First-principles data

Task: estimate the r2SCAN on HSE06 geometries result for a H–B defect pair (H$_{i}$–B$_{Si}$) in 4H-SiC (4H polytype, charge -1, spin 1/2, on the hexagonal site of Si, about C3v symmetry, nucleus: C with 4 Si at 1.88 to 1.91 Å, 4.33 Å from the atom with the most spin, mean of 3 alike) (remark: in a test radical the isotropic part was over 25% off the all-electron value).
Answer: A$_{iso}$(¹³C) 28.5 MHz and dipolar ¹³C hyperfine coupling constant T (A∥ = a$_{iso}$ + 2T) 1.41 MHz